DFT results

Task: estimate the r2SCAN+D4 result for the (01-1) surface plane of P4S10 [P-1].
Answer: surface energy 0.10 J/m²

Task: estimate the DFT-r2SCAN result for the (010) surface plane of Ba4GaSbO8 [Cmmm].
Answer: surface energy 0.48 J/m²

Task: estimate the DFT-r2SCAN result for the (101) surface plane of FeB4 [Pnnm].
Answer: surface energy 1.81 J/m²

Task: estimate the DFT-r2SCAN result for the (112) surface of scheelite-type ScVO4 [I41/a].
Answer: surface energy 0.91 J/m²

Q: What does DFT-r2SCAN give for the (110) surface plane of Ta6AlSb [Pm-3]?
A: The surface energy is 2.22 J/m².

Q: What does DFT-r2SCAN give for the (110) surface plane of LiH2AsO4 [Pna21]?
A: The surface energy is 0.32 J/m².

Q: What does DFT-r2SCAN give for the (101) surface of MoFeSi [Pnma]?
A: The surface energy is 2.67 J/m².

Q: What does r2SCAN+rVV10 give for the (01-1) surface of C22H4O2F8 [P-1]?
A: The surface energy is 0.14 J/m².